r²SCAN predicts that monoclinic RuMo2Si2 (space group C2/m) has a mean distance from the Ru site to its 4 nearest neighbours of 2.332 Å.